DFT results

crystal, system, method, remark, ²H quadrupole coupling constant C_Q [MHz], quadrupolar asymmetry
In-Zn-O in the amorphous phase (In:Zn at. ratio 2:1), "H atom (neighbours Zn at 1.63 Å (which has 3 O), In at 2.09 Å (5 O); nearest O at 2.49 and 2.63 Å) at interstitial H (charge -1; as H on metal; nearest metals Zn at 1.6 Å, In at 2.1 Å, In at 3.1 Å, In at 3.6 Å and Zn at 3.6 Å)", LAK on r²SCAN geometries, "such values missed their lab check, which had only other elements; a learned potential made the glass; usually not the lowest form at this charge", 0.056, 0.39
"a-InGaZnO4 (low density, 5.53 g/cc)", "H atom (neighbours In at 1.82 Å (which has 3 O); nearest O at 2.70 and 2.77 Å) at an O vacancy holding one H (charge -1; as H on metal; the missing O was bonded to 4 In; nearest metals In at 1.9 Å, In at 2.0 Å, In at 2.5 Å, In at 2.7 Å and Ga at 3.6 Å)", HSE06 on r²SCAN geometries, "such values missed their lab check, which had only other elements; a learned potential made the glass; metals trap two of the electrons, and in HSE06 such forms are almost never as stable as charge +1; includes a lasting rearrangement of the glass", 0.046, 0.07
In-Zn-O in the amorphous phase (In:Zn at. ratio 1:1), "H atom (of a hydroxyl; nearest O at 0.971 and 2.27 Å; its O has In at 2.24 Å (which has 5 O), In at 2.31 Å (5 O), In at 2.52 Å (6 O)) at interstitial H (charge -1; as a hydroxyl; nearest metals In at 2.7 Å, In at 2.7 Å, In at 2.9 Å, In at 3.1 Å and Zn at 3.1 Å)", LAK on r²SCAN geometries, "such values missed their lab check, which had only other elements; a learned potential made the glass; it may ionize in a larger cell; metals trap two of the electrons, and in HSE06 such forms are almost never as stable as charge +1; includes a lasting rearrangement of the glass", 0.288, 0.04
amorphous In-Ga-Zn oxide (In:Ga:Zn = 2:1:1), "H atom (neighbours Ga at 1.62 Å (which has 3 O), Zn at 1.99 Å (4 O); nearest O at 2.55 and 2.68 Å) at an O vacancy holding one H (charge +1; as H on metal; the missing O was bonded to 2 Ga and 1 Zn; nearest metals Ga at 1.8 Å, Zn at 1.9 Å, Ga at 2.6 Å, Ga at 2.7 Å and Ga at 3.7 Å)", LAK on r²SCAN geometries, "such values missed their lab check, which had only other elements; a learned potential made the glass", 0.059, 0.27
amorphous In-Ga-Zn-O (In:Ga:Zn = 1:3:6), "H atom (neighbours Ga at 1.55 Å (which has 3 O); nearest O at 2.67 and 2.73 Å) at an O vacancy holding two H (charge 0; as two H on metals; the missing O was bonded to 1 Ga and 3 Zn; nearest metals Zn at 2.0 Å, Zn at 2.1 Å, Ga at 2.6 Å, Zn at 2.8 Å and Zn at 3.3 Å)", LAK on r²SCAN geometries, "such values missed their lab check, which had only other elements; a learned potential made the glass", 0.078, 0.03
amorphous In-Ga-Zn-O (In:Ga:Zn = 3:2:1), "H atom (neighbours In at 1.81 Å (which has 4 O), Zn at 1.92 Å (4 O); nearest O at 2.49 and 2.74 Å; H at 2.24 Å) at an O vacancy holding two H (charge 0; as two H on metals; the missing O was bonded to 2 In, 1 Ga and 1 Zn; nearest metals Zn at 1.9 Å, Ga at 2.1 Å, In at 2.5 Å, In at 3.1 Å and In at 3.6 Å)", r2SCAN meta-GGA, "such values missed their lab check, which had only other elements; a learned potential made the glass", 0.063, 0.05
amorphous In2O3 (a-In2O3), "H atom (neighbours In at 1.80 Å (which has 4 O), In at 2.25 Å (5 O); nearest O at 2.59 and 2.62 Å) at an O vacancy holding two H (charge +2; as one H on metal and a hydroxyl; the missing O was bonded to 4 In; nearest metals In at 2.0 Å, In at 2.3 Å, In at 2.4 Å, In at 3.0 Å and In at 3.7 Å)", LAK on r²SCAN geometries, "such values missed their lab check, which had only other elements; a learned potential made the glass", 0.044, 0.29
amorphous In-Ga-Zn-O (In:Ga:Zn = 2:2:1), "H atom (neighbours Ga at 1.57 Å (which has 3 O); nearest O at 2.74 and 2.78 Å) at interstitial H (charge -1; as H on metal; nearest metals Ga at 1.6 Å, Ga at 2.4 Å, Zn at 2.5 Å, Zn at 3.0 Å and In at 3.5 Å)", HSE06 on r²SCAN geometries, "such values missed their lab check, which had only other elements; a learned potential made the glass; usually not the lowest form at this charge; includes a lasting rearrangement of the glass", 0.074, 0.08
amorphous Ga2O3 (a-Ga2O3), "H atom (neighbours Ga at 1.64 Å (which has 4 O), Ga at 1.65 Å (4 O); nearest O at 2.19 and 2.21 Å) at interstitial H (charge -1; as H on metal; nearest metals Ga at 1.6 Å, Ga at 1.7 Å, Ga at 2.5 Å, Ga at 2.6 Å and Ga at 3.2 Å)", r2SCAN meta-GGA, "such values missed their lab check, which had only other elements; a learned potential made the glass; usually not the lowest form at this charge", 0.105, 0.05
amorphous In-Ga oxide (In:Ga = 2:1), "H atom (neighbours In at 1.95 Å (which has 5 O), In at 2.14 Å (4 O), In at 2.30 Å (6 O); nearest O at 2.41 and 2.57 Å) at an O vacancy holding two H (charge 0; as two H on metals; the missing O was bonded to 4 In; nearest metals In at 2.1 Å, In at 2.2 Å, In at 2.6 Å, In at 2.6 Å and In at 3.5 Å)", LAK on r²SCAN geometries, "such values missed their lab check, which had only other elements; a learned potential made the glass; the sign means little, as η is near 1", 0.031, 0.98
amorphous In-Ga-Zn-O (In:Ga:Zn = 2:1:2), "H atom (of a hydroxyl; nearest O at 0.968 and 2.77 Å; its O has In at 2.21 Å (which has 5 O), In at 2.25 Å (6 O)) at interstitial H (charge -1; as a hydroxyl; nearest metals In at 2.6 Å, In at 2.6 Å, Zn at 2.7 Å, Zn at 2.8 Å and Zn at 3.0 Å)", r2SCAN meta-GGA, "such values missed their lab check, which had only other elements; a learned potential made the glass; it may ionize in a larger cell; metals trap two of the electrons, and in HSE06 such forms are almost never as stable as charge +1; includes a lasting rearrangement of the glass", 0.303, 0.01
amorphous In-Ga-Zn-O (In:Ga:Zn = 3:1:1), "H atom (neighbours In at 1.82 Å (which has 4 O), In at 1.99 Å (4 O); nearest O at 2.48 and 2.71 Å) at an O vacancy holding one H (charge +1; as H on metal; the missing O was bonded to 3 In; nearest metals In at 2.1 Å, In at 2.1 Å, In at 2.1 Å, Ga at 3.5 Å and In at 3.8 Å)", r2SCAN meta-GGA, "such values missed their lab check, which had only other elements; a learned potential made the glass", 0.065, 0.13
amorphous In-Ga-Zn oxide (In:Ga:Zn = 4:1:1), "H atom (neighbours Ga at 1.69 Å (which has 4 O), Ga at 1.93 Å (4 O), In at 2.42 Å (5 O); nearest O at 2.60 and 2.64 Å) at an O vacancy holding one H (charge +1; as H on metal; the missing O was bonded to 2 In and 2 Ga; nearest metals Ga at 1.8 Å, Ga at 2.0 Å, In at 2.3 Å, In at 2.4 Å and Ga at 3.4 Å)", LAK on r²SCAN geometries, "such values missed their lab check, which had only other elements; a learned potential made the glass", 0.056, 0.22
amorphous In-Ga-Zn-O (In:Ga:Zn = 4:2:3), "H atom (neighbours Ga at 1.56 Å (which has 3 O); nearest O at 2.92 and 2.95 Å) at an O vacancy holding one H (charge +1; as H on metal; the missing O was bonded to 1 In, 1 Ga and 1 Zn; nearest metals Ga at 1.9 Å, Zn at 2.3 Å, In at 2.6 Å, Zn at 3.0 Å and In at 3.5 Å)", HSE06 on r²SCAN geometries, "such values missed their lab check, which had only other elements; a learned potential made the glass", 0.075, 0.10
amorphous In-Ga-Zn-O (In:Ga:Zn = 3:1:2), "H atom (of a hydroxyl; nearest O at 0.980 and 2.00 Å; its O has Zn at 1.94 Å (which has 4 O), In at 2.23 Å (6 O), Ga at 2.33 Å (5 O)) at interstitial H (charge -1; as a hydroxyl; nearest metals Zn at 2.5 Å, Ga at 2.9 Å, In at 2.9 Å, Ga at 2.9 Å and In at 3.0 Å)", r2SCAN meta-GGA, "such values missed their lab check, which had only other elements; a learned potential made the glass; it may ionize in a larger cell; metals trap two of the electrons, and in HSE06 such forms are almost never as stable as charge +1", 0.252, 0.01
In-Zn-O in the amorphous phase (In:Zn at. ratio 1:3), "H atom (neighbours Zn at 1.68 Å (which has 4 O), Zn at 1.73 Å (4 O); nearest O at 2.52 and 2.57 Å) at interstitial H (charge -1; as H on metal; nearest metals Zn at 1.7 Å, Zn at 1.7 Å, Zn at 2.6 Å, In at 3.0 Å and Zn at 3.1 Å)", HSE06 on r²SCAN geometries, "such values missed their lab check, which had only other elements; a learned potential made the glass; usually not the lowest form at this charge; includes a lasting rearrangement of the glass", 0.078, 0.08
amorphous In-Ga-Zn-O (In:Ga:Zn = 1:3:2), "H atom (of a hydroxyl; nearest O at 0.970 and 2.67 Å; its O has Ga at 1.99 Å (which has 5 O), Ga at 2.00 Å (4 O), In at 2.44 Å (6 O)) at interstitial H (charge +1; as a hydroxyl; nearest metals Ga at 2.5 Å, Ga at 2.6 Å, In at 2.9 Å, In at 3.3 Å and Zn at 3.5 Å)", r2SCAN meta-GGA, "such values missed their lab check, which had only other elements; a learned potential made the glass", 0.291, 0.03
amorphous In-Ga-Zn-O (In:Ga:Zn = 1:2:1), "H atom (of a hydroxyl; nearest O at 0.967 and 2.31 Å; its O has In at 2.12 Å (which has 6 O), In at 2.31 Å (6 O)) at interstitial H (charge +1; as a hydroxyl; nearest metals In at 2.7 Å, Ga at 2.9 Å, In at 2.9 Å, Ga at 3.2 Å and Ga at 3.3 Å)", LAK on r²SCAN geometries, "such values missed their lab check, which had only other elements; a learned potential made the glass; includes a lasting rearrangement of the glass", 0.300, 0.02
amorphous In-Ga-Zn oxide (In:Ga:Zn = 2:1:3), "H atom (neighbours Zn at 1.61 Å (which has 3 O), Zn at 1.86 Å (4 O), Zn at 2.12 Å (4 O); nearest O at 2.37 and 2.40 Å) at interstitial H (charge -1; as H on metal; nearest metals Zn at 1.6 Å, Zn at 1.9 Å, Zn at 2.1 Å, Zn at 2.3 Å and Zn at 3.0 Å)", r2SCAN meta-GGA, "such values missed their lab check, which had only other elements; a learned potential made the glass; usually not the lowest form at this charge", 0.049, 0.44
amorphous In-Ga-Zn oxide (In:Ga:Zn = 1:1:2), "H atom (neighbours Zn at 1.58 Å (which has 3 O), In at 2.14 Å (5 O); nearest O at 2.38 and 2.67 Å) at an O vacancy holding one H (charge -1; as H on metal; the missing O was bonded to 1 In and 2 Zn; nearest metals Zn at 1.6 Å, Zn at 1.9 Å, In at 2.0 Å, Zn at 3.0 Å and Zn at 3.1 Å)", LAK on r²SCAN geometries, "such values missed their lab check, which had only other elements; a learned potential made the glass; it may ionize in a larger cell; metals trap two of the electrons, and in HSE06 such forms are almost never as stable as charge +1", 0.078, 0.06
In-Ga-O in the amorphous phase (In:Ga at. ratio 1:1), "H atom (neighbours Ga at 1.65 Å (which has 4 O), In at 2.30 Å (6 O); nearest O at 2.25 and 2.37 Å) at interstitial H (charge -1; as H on metal; nearest metals Ga at 1.7 Å, Ga at 2.2 Å, In at 2.3 Å, In at 2.9 Å and Ga at 3.1 Å)", LAK on r²SCAN geometries, "such values missed their lab check, which had only other elements; a learned potential made the glass; usually not the lowest form at this charge; includes a lasting rearrangement of the glass", 0.059, 0.30
amorphous In-Ga-Zn-O (In:Ga:Zn = 1:4:1), "H atom (of a hydroxyl; nearest O at 0.989 and 1.72 Å; its O has Ga at 1.86 Å (which has 4 O), Ga at 1.96 Å (5 O)) at interstitial H (charge -1; as a hydroxyl; nearest metals Ga at 2.4 Å, Ga at 2.4 Å, Ga at 2.4 Å, Ga at 2.5 Å and Ga at 2.8 Å)", LAK on r²SCAN geometries, "such values missed their lab check, which had only other elements; a learned potential made the glass; it may ionize in a larger cell; metals trap two of the electrons, and in HSE06 such forms are almost never as stable as charge +1", 0.211, 0.11
amorphous In-Ga-Zn oxide (In:Ga:Zn = 5:1:6), "H atom (neighbours Ga at 1.65 Å (which has 3 O), In at 1.89 Å (4 O); nearest O at 2.75 and 2.76 Å) at an O vacancy holding one H (charge +1; as H on metal; the missing O was bonded to 1 In, 1 Ga and 1 Zn; nearest metals Ga at 1.8 Å, In at 2.0 Å, Zn at 2.8 Å, In at 3.4 Å and Zn at 3.7 Å)", r2SCAN meta-GGA, "such values missed their lab check, which had only other elements; a learned potential made the glass", 0.070, 0.34
In-Ga-O in the amorphous phase (In:Ga at. ratio 3:1), "H atom (of a hydroxyl; nearest O at 0.969 and 2.38 Å; its O has Ga at 1.92 Å (which has 4 O), Ga at 2.22 Å (5 O), In at 2.47 Å (4 O)) at interstitial H (charge -1; as a hydroxyl; nearest metals Ga at 2.4 Å, Ga at 2.5 Å, In at 2.7 Å, Ga at 2.8 Å and In at 3.0 Å)", LAK on r²SCAN geometries, "such values missed their lab check, which had only other elements; a learned potential made the glass; it may ionize in a larger cell; metals trap two of the electrons, and in HSE06 such forms are almost never as stable as charge +1; includes a lasting rearrangement of the glass", 0.296, 0.01